Relaxed structures from a DFT study of these cases:
- a 2-atom Bi cluster on bare rutile TiO2(110)
- a single Bi adatom on bare rutile TiO2(110)
- a 3-atom Bi cluster on bare rutile TiO2(110)
- a 4-atom Bi cluster on bare rutile TiO2(110)
- a 5-atom Bi cluster on bare rutile TiO2(110)
- a 6-atom Bi cluster on bare rutile TiO2(110)

They can include metastable forms and reference structures, such as a clean host or a free molecule. Learned potentials proposed many of the starting structures, and made any amorphous part.

A slab (Bi4H12O78Ti36), relaxed in r2SCAN+rVV10 with the first 54 atoms held:
130
Lattice="10.9719 0 0 3.3121 10.4601 0 0 0 28.6" pbc="T T F"
H 0.693 0.504 2
H 3.074 2.247 2
H 5.455 3.991 2
H 7.836 5.734 2
H 10.216 7.477 2
H 12.597 9.221 2
H 6.2 1.511 2.433
O 2.484 1.582 2.391
O 4.865 3.325 2.391
H 8.581 3.255 2.433
H 10.962 4.998 2.433
O 7.245 5.068 2.391
H 2.371 6.741 2.433
O 9.626 6.812 2.391
H 4.751 8.485 2.433
O 12.007 8.555 2.391
H 7.132 10.228 2.433
O 3.415 10.298 2.391
O 6.676 0.872 3.001
O 9.057 2.615 3.001
O 11.438 4.358 3.001
O 2.846 6.102 3.001
O 5.227 7.845 3.001
O 7.608 9.588 3.001
Ti 0 0 4.27
Ti 5.486 0 4.27
O 9.032 0.152 4.27
O 4.321 1.591 4.27
Ti 2.381 1.743 4.27
Ti 7.867 1.743 4.27
O 11.413 1.895 4.27
O 6.701 3.335 4.27
Ti 4.761 3.487 4.27
Ti 10.247 3.487 4.27
O 2.821 3.639 4.27
O 9.082 5.078 4.27
Ti 1.656 5.23 4.27
Ti 7.142 5.23 4.27
O 5.202 5.382 4.27
O 11.463 6.822 4.27
Ti 4.037 6.973 4.27
Ti 9.523 6.973 4.27
O 7.583 7.125 4.27
O 2.871 8.565 4.27
Ti 6.417 8.717 4.27
Ti 11.903 8.717 4.27
O 9.964 8.869 4.27
O 5.252 10.308 4.27
O 6.676 0.872 5.538
O 9.057 2.615 5.538
O 11.438 4.358 5.538
O 2.846 6.102 5.538
O 5.227 7.845 5.538
O 7.608 9.588 5.538
O 2.395 1.726 6.316
O 4.775 3.47 6.306
O 7.162 5.217 6.303
O 9.545 6.962 6.303
O 11.932 8.71 6.306
O 3.339 10.452 6.316
Ti 1.231 0.835 7.505
Ti 3.597 2.567 7.481
Ti 5.983 4.315 7.457
O 4.812 5.921 7.543
Ti 8.374 6.063 7.463
O 7.196 7.665 7.543
Ti 10.763 7.815 7.457
O 9.579 9.411 7.543
Ti 13.148 9.563 7.482
O 8.642 0.695 7.551
O 4.741 1.027 7.563
O 11.023 2.439 7.556
O 7.118 2.772 7.557
O 2.432 4.182 7.552
O 9.501 4.518 7.555
O 11.885 6.262 7.557
O 3.294 8.002 7.563
O 5.674 9.744 7.571
Ti 6.707 0.84 7.68
Ti 9.088 2.583 7.675
Ti 11.471 4.327 7.674
Ti 2.879 6.071 7.68
Ti 5.26 7.811 7.672
Ti 7.643 9.554 7.672
O 4.778 3.482 8.843
O 7.156 5.221 8.838
O 9.54 6.968 8.838
O 11.916 8.709 8.844
O 2.4 1.741 8.864
O 3.322 10.451 8.866
O 6.694 0.853 9.529
O 9.07 2.604 9.519
O 11.453 4.353 9.519
O 2.869 6.089 9.528
O 5.251 7.813 9.519
O 7.645 9.563 9.519
Ti 4.774 3.478 10.637
Ti 7.16 5.212 10.63
Ti 9.547 6.962 10.63
Ti 11.921 8.713 10.638
Ti 2.401 1.73 10.691
Ti 3.335 10.445 10.693
O 11.457 1.851 10.939
O 5.253 10.323 10.912
O 9.068 0.098 10.96
O 4.322 1.622 10.962
Ti 7.876 1.733 10.996
O 6.691 3.362 10.954
Ti 10.262 3.481 10.98
O 2.874 3.598 10.958
O 9.072 5.106 10.951
Ti 1.676 5.231 10.994
O 5.255 5.33 10.969
O 11.453 6.849 10.955
Ti 4.055 6.96 11.014
O 7.635 7.067 10.955
O 2.855 8.582 10.96
Ti 6.451 8.684 10.959
O 10.01 8.813 10.971
Ti 8.819 10.45 11.014
O 6.701 0.858 12.08
O 9.072 2.611 12.062
O 11.452 4.351 12.062
O 2.865 6.085 12.078
O 5.259 7.839 12.062
O 7.616 9.567 12.063
Bi 5.347 10.152 14.218
Bi 10.241 0.902 14.334
Bi 1.634 2.679 14.356
Bi 1.09 0.913 16.728

A slab (Bi4H12O78Ti36), relaxed in PBEsol with the first 54 atoms held:
130
Lattice="10.9719 0 0 3.3121 10.4601 0 0 0 28.6" pbc="T T F"
H 0.693 0.504 2
H 3.074 2.247 2
H 5.455 3.991 2
H 7.836 5.734 2
H 10.216 7.477 2
H 12.597 9.221 2
H 6.2 1.511 2.433
O 2.484 1.582 2.391
O 4.865 3.325 2.391
H 8.581 3.255 2.433
H 10.962 4.998 2.433
O 7.245 5.068 2.391
H 2.371 6.741 2.433
O 9.626 6.812 2.391
H 4.751 8.485 2.433
O 12.007 8.555 2.391
H 7.132 10.228 2.433
O 3.415 10.298 2.391
O 6.676 0.872 3.001
O 9.057 2.615 3.001
O 11.438 4.358 3.001
O 2.846 6.102 3.001
O 5.227 7.845 3.001
O 7.608 9.588 3.001
Ti 0 0 4.27
Ti 5.486 0 4.27
O 9.032 0.152 4.27
O 4.321 1.591 4.27
Ti 2.381 1.743 4.27
Ti 7.867 1.743 4.27
O 11.413 1.895 4.27
O 6.701 3.335 4.27
Ti 4.761 3.487 4.27
Ti 10.247 3.487 4.27
O 2.821 3.639 4.27
O 9.082 5.078 4.27
Ti 1.656 5.23 4.27
Ti 7.142 5.23 4.27
O 5.202 5.382 4.27
O 11.463 6.822 4.27
Ti 4.037 6.973 4.27
Ti 9.523 6.973 4.27
O 7.583 7.125 4.27
O 2.871 8.565 4.27
Ti 6.417 8.717 4.27
Ti 11.903 8.717 4.27
O 9.964 8.869 4.27
O 5.252 10.308 4.27
O 6.676 0.872 5.538
O 9.057 2.615 5.538
O 11.438 4.358 5.538
O 2.846 6.102 5.538
O 5.227 7.845 5.538
O 7.608 9.588 5.538
O 2.39 1.717 6.306
O 4.77 3.463 6.296
O 7.16 5.223 6.298
O 9.541 6.967 6.298
O 11.94 8.714 6.296
O 3.353 10.457 6.305
Ti 5.956 4.296 7.423
Ti 10.791 7.837 7.422
O 8.642 0.713 7.54
Ti 3.54 2.516 7.505
O 11.012 2.455 7.547
O 7.127 2.772 7.546
O 2.416 4.189 7.54
O 9.501 4.519 7.535
O 4.803 5.924 7.536
Ti 8.38 6.057 7.462
O 11.882 6.255 7.546
O 7.193 7.67 7.546
O 9.579 9.421 7.537
Ti 13.217 9.604 7.506
Ti 1.238 0.826 7.612
Ti 6.702 0.838 7.635
O 4.758 1.019 7.563
Ti 9.086 2.576 7.611
Ti 11.479 4.327 7.609
Ti 2.882 6.076 7.634
O 3.296 7.984 7.563
O 5.69 9.723 7.576
Ti 5.266 7.809 7.666
Ti 7.641 9.548 7.667
O 2.413 1.73 8.843
O 4.783 3.499 8.825
O 7.156 5.23 8.832
O 9.533 6.971 8.832
O 11.901 8.712 8.825
O 3.331 10.437 8.842
O 6.721 0.866 9.525
O 9.079 2.634 9.522
O 11.425 4.351 9.522
O 2.85 6.067 9.525
O 5.25 7.797 9.536
O 7.658 9.561 9.535
Ti 4.784 3.48 10.607
Ti 7.161 5.23 10.615
Ti 9.531 6.966 10.615
Ti 11.916 8.705 10.607
Ti 10.268 3.474 10.796
O 9.038 0.095 10.949
O 4.367 1.639 10.905
Ti 7.809 1.699 10.931
Ti 2.405 1.753 10.868
O 11.436 1.876 10.915
O 2.888 3.627 10.949
O 9.074 5.104 10.948
Ti 1.732 5.283 10.93
O 2.826 8.546 10.905
O 5.254 10.319 10.881
Ti 3.312 10.445 10.872
O 6.705 3.372 10.952
O 5.258 5.344 10.981
O 11.44 6.839 10.951
Ti 4.088 6.972 10.989
O 7.627 7.08 10.982
Ti 6.426 8.722 10.978
O 9.997 8.815 10.98
Ti 8.799 10.424 10.988
O 6.701 0.874 12.069
O 9.09 2.602 12.078
O 11.454 4.331 12.078
O 2.851 6.089 12.07
O 5.221 7.87 12.077
O 7.6 9.613 12.077
Bi 2.633 1.45 13.807
Bi 3.526 10.143 13.806
Bi 9.418 2.049 14.178
Bi 11.887 3.849 14.177

A slab (Bi4H12O78Ti36), relaxed in rev-vdW-DF2 with the first 54 atoms held:
130
Lattice="10.9719 0 0 3.3121 10.4601 0 0 0 28.6" pbc="T T F"
H 0.693 0.504 2
H 3.074 2.247 2
H 5.455 3.991 2
H 7.836 5.734 2
H 10.216 7.477 2
H 12.597 9.221 2
H 6.2 1.511 2.433
O 2.484 1.582 2.391
O 4.865 3.325 2.391
H 8.581 3.255 2.433
H 10.962 4.998 2.433
O 7.245 5.068 2.391
H 2.371 6.741 2.433
O 9.626 6.812 2.391
H 4.751 8.485 2.433
O 12.007 8.555 2.391
H 7.132 10.228 2.433
O 3.415 10.298 2.391
O 6.676 0.872 3.001
O 9.057 2.615 3.001
O 11.438 4.358 3.001
O 2.846 6.102 3.001
O 5.227 7.845 3.001
O 7.608 9.588 3.001
Ti 0 0 4.27
Ti 5.486 0 4.27
O 9.032 0.152 4.27
O 4.321 1.591 4.27
Ti 2.381 1.743 4.27
Ti 7.867 1.743 4.27
O 11.413 1.895 4.27
O 6.701 3.335 4.27
Ti 4.761 3.487 4.27
Ti 10.247 3.487 4.27
O 2.821 3.639 4.27
O 9.082 5.078 4.27
Ti 1.656 5.23 4.27
Ti 7.142 5.23 4.27
O 5.202 5.382 4.27
O 11.463 6.822 4.27
Ti 4.037 6.973 4.27
Ti 9.523 6.973 4.27
O 7.583 7.125 4.27
O 2.871 8.565 4.27
Ti 6.417 8.717 4.27
Ti 11.903 8.717 4.27
O 9.964 8.869 4.27
O 5.252 10.308 4.27
O 6.676 0.872 5.538
O 9.057 2.615 5.538
O 11.438 4.358 5.538
O 2.846 6.102 5.538
O 5.227 7.845 5.538
O 7.608 9.588 5.538
O 2.389 1.716 6.32
O 4.77 3.463 6.309
O 7.161 5.222 6.311
O 9.541 6.965 6.31
O 11.94 8.714 6.308
O 3.353 10.457 6.319
Ti 5.927 4.331 7.442
Ti 10.765 7.874 7.441
Ti 3.51 2.549 7.528
Ti 8.352 6.095 7.482
Ti 13.194 9.64 7.529
O 8.64 0.711 7.558
Ti 1.21 0.863 7.643
O 4.756 1.019 7.59
O 11.012 2.454 7.563
Ti 9.067 2.604 7.634
O 7.126 2.772 7.57
O 2.418 4.189 7.558
Ti 11.457 4.353 7.632
O 9.5 4.518 7.559
O 4.804 5.923 7.556
O 11.882 6.255 7.57
O 7.194 7.668 7.566
O 3.296 7.986 7.59
O 9.579 9.419 7.556
O 5.688 9.725 7.606
Ti 6.686 0.865 7.665
Ti 2.86 6.1 7.664
Ti 5.245 7.835 7.702
Ti 7.622 9.576 7.702
O 2.408 1.737 8.877
O 4.785 3.497 8.86
O 7.157 5.227 8.867
O 9.535 6.968 8.868
O 11.901 8.708 8.859
O 3.324 10.443 8.877
O 6.719 0.865 9.566
O 9.078 2.632 9.558
O 11.426 4.352 9.557
O 2.851 6.069 9.565
O 5.252 7.794 9.579
O 7.66 9.557 9.579
Ti 4.785 3.476 10.647
Ti 11.918 8.702 10.647
Ti 7.164 5.223 10.658
Ti 9.535 6.961 10.658
Ti 10.272 3.468 10.843
Ti 2.41 1.744 10.932
O 5.261 10.31 10.93
Ti 3.318 10.436 10.937
O 9.039 0.094 10.997
O 4.369 1.631 10.953
Ti 7.815 1.694 10.982
O 11.438 1.873 10.976
O 6.708 3.366 10.998
O 2.888 3.625 10.995
O 9.078 5.098 10.996
Ti 1.732 5.276 10.981
O 5.257 5.34 11.032
O 11.444 6.835 10.998
O 7.628 7.077 11.033
O 2.832 8.54 10.954
Ti 6.433 8.711 11.038
O 9.999 8.814 11.031
Ti 8.803 10.42 11.05
Ti 4.09 6.964 11.05
O 6.706 0.872 12.139
O 9.091 2.602 12.14
O 11.453 4.331 12.139
O 2.85 6.082 12.139
O 5.223 7.865 12.149
O 7.603 9.608 12.149
Bi 2.651 1.472 13.887
Bi 3.506 10.141 13.888
Bi 9.375 2.076 14.271
Bi 11.873 3.895 14.27

A slab (Bi4H12O78Ti36), relaxed in PBEsol with the first 54 atoms held:
130
Lattice="10.9719 0 0 3.3121 10.4601 0 0 0 28.6" pbc="T T F"
H 0.693 0.504 2
H 3.074 2.247 2
H 5.455 3.991 2
H 7.836 5.734 2
H 10.216 7.477 2
H 12.597 9.221 2
H 6.2 1.511 2.433
O 2.484 1.582 2.391
O 4.865 3.325 2.391
H 8.581 3.255 2.433
H 10.962 4.998 2.433
O 7.245 5.068 2.391
H 2.371 6.741 2.433
O 9.626 6.812 2.391
H 4.751 8.485 2.433
O 12.007 8.555 2.391
H 7.132 10.228 2.433
O 3.415 10.298 2.391
O 6.676 0.872 3.001
O 9.057 2.615 3.001
O 11.438 4.358 3.001
O 2.846 6.102 3.001
O 5.227 7.845 3.001
O 7.608 9.588 3.001
Ti 0 0 4.27
Ti 5.486 0 4.27
O 9.032 0.152 4.27
O 4.321 1.591 4.27
Ti 2.381 1.743 4.27
Ti 7.867 1.743 4.27
O 11.413 1.895 4.27
O 6.701 3.335 4.27
Ti 4.761 3.487 4.27
Ti 10.247 3.487 4.27
O 2.821 3.639 4.27
O 9.082 5.078 4.27
Ti 1.656 5.23 4.27
Ti 7.142 5.23 4.27
O 5.202 5.382 4.27
O 11.463 6.822 4.27
Ti 4.037 6.973 4.27
Ti 9.523 6.973 4.27
O 7.583 7.125 4.27
O 2.871 8.565 4.27
Ti 6.417 8.717 4.27
Ti 11.903 8.717 4.27
O 9.964 8.869 4.27
O 5.252 10.308 4.27
O 6.676 0.872 5.538
O 9.057 2.615 5.538
O 11.438 4.358 5.538
O 2.846 6.102 5.538
O 5.227 7.845 5.538
O 7.608 9.588 5.538
O 2.396 1.724 6.319
O 4.776 3.467 6.31
O 7.163 5.215 6.307
O 9.546 6.96 6.307
O 11.934 8.709 6.311
O 3.341 10.451 6.319
Ti 1.248 0.812 7.507
Ti 3.613 2.544 7.483
Ti 6 4.292 7.458
O 4.812 5.921 7.545
Ti 8.391 6.041 7.464
O 7.195 7.664 7.544
Ti 10.781 7.793 7.458
O 9.577 9.41 7.545
Ti 13.166 9.542 7.484
O 8.642 0.695 7.553
O 4.743 1.023 7.563
O 11.022 2.439 7.555
O 7.12 2.768 7.558
O 2.432 4.182 7.551
O 9.503 4.514 7.555
O 11.887 6.258 7.558
O 3.296 7.998 7.564
O 5.676 9.74 7.569
Ti 6.72 0.821 7.68
Ti 9.101 2.564 7.676
Ti 11.485 4.308 7.676
Ti 2.892 6.053 7.681
Ti 5.272 7.792 7.674
Ti 7.655 9.535 7.673
O 4.778 3.481 8.845
O 7.158 5.219 8.84
O 9.541 6.965 8.84
O 11.917 8.707 8.845
O 2.4 1.74 8.866
O 3.323 10.449 8.867
O 6.696 0.848 9.528
O 9.072 2.602 9.521
O 11.455 4.346 9.521
O 2.871 6.083 9.53
O 5.254 7.808 9.522
O 7.643 9.557 9.52
Ti 4.776 3.477 10.638
Ti 7.162 5.21 10.631
Ti 9.547 6.958 10.631
Ti 11.92 8.709 10.638
Ti 2.402 1.728 10.693
Ti 3.335 10.441 10.695
O 11.457 1.846 10.941
O 5.253 10.32 10.916
O 9.067 0.092 10.967
O 4.325 1.621 10.96
Ti 7.877 1.732 10.992
O 6.694 3.361 10.963
Ti 10.265 3.479 10.981
O 2.879 3.595 10.969
O 9.073 5.103 10.963
Ti 1.678 5.228 10.993
O 5.258 5.328 10.978
O 11.451 6.845 10.964
Ti 4.056 6.959 11.013
O 7.636 7.064 10.967
O 2.853 8.578 10.965
Ti 6.454 8.682 10.961
O 10.01 8.808 10.977
Ti 8.82 10.448 11.009
O 6.7 0.856 12.072
O 9.077 2.599 12.062
O 11.458 4.343 12.065
O 2.867 6.08 12.075
O 5.256 7.842 12.065
O 7.616 9.568 12.062
Bi 5.376 10.221 14.166
Bi 10.288 0.996 14.319
Bi 1.685 2.751 14.342
Bi 1.154 0.962 16.694

A slab (Bi4H12O78Ti36), relaxed in rev-vdW-DF2 with the first 54 atoms held:
130
Lattice="10.9719 0 0 3.3121 10.4601 0 0 0 28.6" pbc="T T F"
H 0.693 0.504 2
H 3.074 2.247 2
H 5.455 3.991 2
H 7.836 5.734 2
H 10.216 7.477 2
H 12.597 9.221 2
H 6.2 1.511 2.433
O 2.484 1.582 2.391
O 4.865 3.325 2.391
H 8.581 3.255 2.433
H 10.962 4.998 2.433
O 7.245 5.068 2.391
H 2.371 6.741 2.433
O 9.626 6.812 2.391
H 4.751 8.485 2.433
O 12.007 8.555 2.391
H 7.132 10.228 2.433
O 3.415 10.298 2.391
O 6.676 0.872 3.001
O 9.057 2.615 3.001
O 11.438 4.358 3.001
O 2.846 6.102 3.001
O 5.227 7.845 3.001
O 7.608 9.588 3.001
Ti 0 0 4.27
Ti 5.486 0 4.27
O 9.032 0.152 4.27
O 4.321 1.591 4.27
Ti 2.381 1.743 4.27
Ti 7.867 1.743 4.27
O 11.413 1.895 4.27
O 6.701 3.335 4.27
Ti 4.761 3.487 4.27
Ti 10.247 3.487 4.27
O 2.821 3.639 4.27
O 9.082 5.078 4.27
Ti 1.656 5.23 4.27
Ti 7.142 5.23 4.27
O 5.202 5.382 4.27
O 11.463 6.822 4.27
Ti 4.037 6.973 4.27
Ti 9.523 6.973 4.27
O 7.583 7.125 4.27
O 2.871 8.565 4.27
Ti 6.417 8.717 4.27
Ti 11.903 8.717 4.27
O 9.964 8.869 4.27
O 5.252 10.308 4.27
O 6.676 0.872 5.538
O 9.057 2.615 5.538
O 11.438 4.358 5.538
O 2.846 6.102 5.538
O 5.227 7.845 5.538
O 7.608 9.588 5.538
O 2.396 1.727 6.332
O 4.775 3.469 6.325
O 7.161 5.216 6.322
O 9.544 6.962 6.322
O 11.931 8.71 6.325
O 3.337 10.451 6.333
Ti 1.216 0.855 7.523
Ti 3.582 2.587 7.505
Ti 5.968 4.334 7.481
Ti 8.36 6.083 7.487
Ti 10.749 7.835 7.481
Ti 13.134 9.584 7.505
O 8.641 0.695 7.577
O 4.74 1.027 7.589
O 11.022 2.439 7.577
O 7.118 2.771 7.585
O 2.431 4.182 7.576
O 9.5 4.517 7.583
O 4.811 5.921 7.57
O 11.884 6.261 7.586
O 7.195 7.665 7.57
O 3.292 8.001 7.59
O 9.577 9.411 7.57
O 5.673 9.743 7.593
Ti 6.695 0.854 7.716
Ti 9.076 2.598 7.71
Ti 11.46 4.341 7.709
Ti 2.867 6.086 7.717
Ti 5.247 7.826 7.708
Ti 7.63 9.569 7.707
O 2.396 1.741 8.9
O 4.776 3.482 8.884
O 7.155 5.221 8.879
O 9.539 6.967 8.879
O 11.915 8.709 8.884
O 3.323 10.453 8.901
O 6.692 0.852 9.574
O 9.071 2.603 9.564
O 11.454 4.347 9.565
O 2.868 6.086 9.575
O 5.249 7.814 9.565
O 7.638 9.565 9.564
Ti 2.4 1.728 10.732
Ti 4.773 3.477 10.685
Ti 7.16 5.21 10.677
Ti 9.546 6.959 10.677
Ti 11.92 8.71 10.684
Ti 3.333 10.441 10.734
O 9.066 0.098 11.019
O 4.322 1.619 11.018
O 11.455 1.847 11.005
O 6.693 3.359 11.013
Ti 10.263 3.478 11.039
O 2.873 3.597 11.021
O 9.073 5.102 11.012
O 5.253 5.332 11.029
O 11.452 6.844 11.015
O 7.633 7.068 11.016
O 2.855 8.579 11.02
Ti 6.451 8.682 11.018
O 10.007 8.813 11.028
O 5.251 10.321 10.978
Ti 7.876 1.732 11.053
Ti 1.675 5.228 11.055
Ti 4.055 6.958 11.075
Ti 8.818 10.448 11.072
O 6.698 0.858 12.148
O 9.075 2.604 12.133
O 11.453 4.345 12.136
O 5.256 7.843 12.136
O 7.614 9.566 12.134
O 2.865 6.081 12.152
Bi 5.404 10.206 14.316
Bi 10.289 0.988 14.451
Bi 1.71 2.764 14.479
Bi 1.161 0.966 16.859

A slab (Bi5H12O78Ti36, net moment 1 μB), relaxed in r2SCAN+rVV10 with the first 54 atoms held:
131
Lattice="10.9719 0 0 3.3121 10.4601 0 0 0 28.6" pbc="T T F"
H 0.693 0.504 2
H 3.074 2.247 2
H 5.455 3.991 2
H 7.836 5.734 2
H 10.216 7.477 2
H 12.597 9.221 2
H 6.2 1.511 2.433
O 2.484 1.582 2.391
O 4.865 3.325 2.391
H 8.581 3.255 2.433
H 10.962 4.998 2.433
O 7.245 5.068 2.391
H 2.371 6.741 2.433
O 9.626 6.812 2.391
H 4.751 8.485 2.433
O 12.007 8.555 2.391
H 7.132 10.228 2.433
O 3.415 10.298 2.391
O 6.676 0.872 3.001
O 9.057 2.615 3.001
O 11.438 4.358 3.001
O 2.846 6.102 3.001
O 5.227 7.845 3.001
O 7.608 9.588 3.001
Ti 0 0 4.27
Ti 5.486 0 4.27
O 9.032 0.152 4.27
O 4.321 1.591 4.27
Ti 2.381 1.743 4.27
Ti 7.867 1.743 4.27
O 11.413 1.895 4.27
O 6.701 3.335 4.27
Ti 4.761 3.487 4.27
Ti 10.247 3.487 4.27
O 2.821 3.639 4.27
O 9.082 5.078 4.27
Ti 1.656 5.23 4.27
Ti 7.142 5.23 4.27
O 5.202 5.382 4.27
O 11.463 6.822 4.27
Ti 4.037 6.973 4.27
Ti 9.523 6.973 4.27
O 7.583 7.125 4.27
O 2.871 8.565 4.27
Ti 6.417 8.717 4.27
Ti 11.903 8.717 4.27
O 9.964 8.869 4.27
O 5.252 10.308 4.27
O 6.676 0.872 5.538
O 9.057 2.615 5.538
O 11.438 4.358 5.538
O 2.846 6.102 5.538
O 5.227 7.845 5.538
O 7.608 9.588 5.538
O 2.416 1.73 6.309
O 4.785 3.47 6.307
O 7.153 5.204 6.303
O 9.545 6.962 6.298
O 11.926 8.704 6.303
O 3.342 10.447 6.303
Ti 8.329 6.072 7.431
O 8.642 0.701 7.537
Ti 1.248 0.876 7.463
O 11.025 2.45 7.543
Ti 3.625 2.625 7.527
O 2.424 4.192 7.539
Ti 5.941 4.316 7.527
O 11.887 6.257 7.546
O 7.183 7.668 7.538
Ti 10.736 7.826 7.459
O 9.572 9.414 7.543
Ti 13.131 9.588 7.457
Ti 6.693 0.85 7.634
O 4.748 1.011 7.58
Ti 9.068 2.595 7.619
O 7.133 2.764 7.571
Ti 11.452 4.337 7.581
O 9.51 4.512 7.555
O 4.799 5.931 7.55
Ti 2.866 6.092 7.591
Ti 5.25 7.829 7.639
O 3.293 7.991 7.563
Ti 7.63 9.571 7.648
O 5.675 9.733 7.58
O 7.159 5.249 8.838
O 9.536 6.97 8.844
O 3.314 10.445 8.849
O 2.387 1.742 8.85
O 4.777 3.485 8.86
O 11.916 8.709 8.851
O 6.726 0.826 9.537
O 9.093 2.593 9.525
O 11.473 4.369 9.529
O 2.845 6.08 9.55
O 7.646 9.522 9.546
O 5.245 7.804 9.555
Ti 7.16 5.212 10.625
Ti 9.54 6.955 10.623
Ti 11.931 8.698 10.632
Ti 3.33 10.444 10.64
Ti 2.391 1.713 10.657
Ti 4.769 3.454 10.81
Ti 1.675 5.22 10.784
O 4.311 1.584 10.864
O 11.441 1.848 10.893
O 6.753 3.365 10.878
Ti 10.203 3.429 10.899
O 9.081 5.101 10.943
O 5.242 10.304 10.899
Ti 8.855 10.439 10.924
O 9.074 0.087 10.981
Ti 7.876 1.714 10.989
O 2.846 3.581 10.959
O 5.268 5.351 10.973
O 11.463 6.832 10.965
Ti 4.124 7 10.962
O 7.646 7.087 11.004
O 2.86 8.566 10.966
Ti 6.467 8.712 10.994
O 10.014 8.81 10.994
O 6.664 0.884 12.07
O 9.101 2.603 12.067
O 11.449 4.335 12.07
O 2.874 6.036 12.111
O 5.244 7.841 12.093
O 7.602 9.661 12.106
Bi 5.233 3.301 13.824
Bi 1.097 1.034 14.145
Bi 3.927 0.685 14.242
Bi 11.552 3.926 14.206
Bi 3.227 5.42 14.192

A slab (Bi5H12O78Ti36, net moment 1 μB), relaxed in r2SCAN+rVV10 with the first 54 atoms held:
131
Lattice="10.9719 0 0 3.3121 10.4601 0 0 0 28.6" pbc="T T F"
H 0.693 0.504 2
H 3.074 2.247 2
H 5.455 3.991 2
H 7.836 5.734 2
H 10.216 7.477 2
H 12.597 9.221 2
H 6.2 1.511 2.433
O 2.484 1.582 2.391
O 4.865 3.325 2.391
H 8.581 3.255 2.433
H 10.962 4.998 2.433
O 7.245 5.068 2.391
H 2.371 6.741 2.433
O 9.626 6.812 2.391
H 4.751 8.485 2.433
O 12.007 8.555 2.391
H 7.132 10.228 2.433
O 3.415 10.298 2.391
O 6.676 0.872 3.001
O 9.057 2.615 3.001
O 11.438 4.358 3.001
O 2.846 6.102 3.001
O 5.227 7.845 3.001
O 7.608 9.588 3.001
Ti 0 0 4.27
Ti 5.486 0 4.27
O 9.032 0.152 4.27
O 4.321 1.591 4.27
Ti 2.381 1.743 4.27
Ti 7.867 1.743 4.27
O 11.413 1.895 4.27
O 6.701 3.335 4.27
Ti 4.761 3.487 4.27
Ti 10.247 3.487 4.27
O 2.821 3.639 4.27
O 9.082 5.078 4.27
Ti 1.656 5.23 4.27
Ti 7.142 5.23 4.27
O 5.202 5.382 4.27
O 11.463 6.822 4.27
Ti 4.037 6.973 4.27
Ti 9.523 6.973 4.27
O 7.583 7.125 4.27
O 2.871 8.565 4.27
Ti 6.417 8.717 4.27
Ti 11.903 8.717 4.27
O 9.964 8.869 4.27
O 5.252 10.308 4.27
O 6.676 0.872 5.538
O 9.057 2.615 5.538
O 11.438 4.358 5.538
O 2.846 6.102 5.538
O 5.227 7.845 5.538
O 7.608 9.588 5.538
O 2.405 1.736 6.307
O 4.784 3.475 6.298
O 7.163 5.213 6.267
O 9.556 6.962 6.268
O 11.925 8.705 6.299
O 3.329 10.447 6.307
O 8.639 0.694 7.55
Ti 1.221 0.849 7.452
O 11.027 2.435 7.546
Ti 3.643 2.594 7.452
O 2.436 4.185 7.55
Ti 6.036 4.365 7.462
O 4.811 5.932 7.55
Ti 8.36 6.083 7.525
Ti 10.695 7.787 7.463
Ti 13.114 9.521 7.453
Ti 6.724 0.843 7.645
O 4.743 1.032 7.559
O 7.129 2.764 7.566
O 9.513 4.503 7.578
Ti 2.872 6.055 7.644
O 11.892 6.25 7.567
O 7.187 7.68 7.559
O 3.291 8.002 7.559
O 9.569 9.417 7.551
O 5.669 9.751 7.554
Ti 9.086 2.593 7.655
Ti 11.457 4.341 7.655
Ti 5.253 7.82 7.654
Ti 7.63 9.571 7.656
O 2.392 1.736 8.851
O 4.767 3.472 8.854
O 7.136 5.21 8.867
O 9.561 6.984 8.868
O 11.932 8.718 8.855
O 3.33 10.458 8.851
O 6.696 0.853 9.541
O 9.087 2.583 9.536
O 11.473 4.332 9.537
O 2.873 6.087 9.541
O 5.242 7.842 9.53
O 7.62 9.585 9.53
Ti 2.398 1.733 10.628
Ti 4.777 3.471 10.63
Ti 11.925 8.705 10.631
Ti 3.327 10.45 10.629
Ti 7.156 5.219 10.667
Ti 9.541 6.965 10.667
O 9.076 5.097 10.934
O 7.625 7.079 10.942
Ti 6.417 8.715 10.943
Ti 5.511 0.004 10.972
O 9.084 0.104 10.988
O 4.304 1.61 10.977
Ti 7.877 1.713 10.979
O 11.459 1.844 10.986
O 6.684 3.352 10.984
Ti 10.268 3.458 10.95
O 2.863 3.583 10.987
Ti 1.682 5.21 10.98
O 5.239 5.324 10.988
O 11.463 6.851 10.986
Ti 4.024 6.95 10.972
O 2.87 8.594 10.977
O 10.018 8.825 10.987
O 5.243 10.332 10.977
O 6.69 0.858 12.08
O 9.058 2.632 12.079
O 11.429 4.367 12.08
O 2.863 6.089 12.08
O 5.269 7.806 12.076
O 7.64 9.542 12.076
Bi 8.006 4.051 14.227
Bi 10.393 5.804 14.227
Bi 6.21 6.508 14.24
Bi 8.589 8.255 14.239
Bi 8.328 6.115 16.53
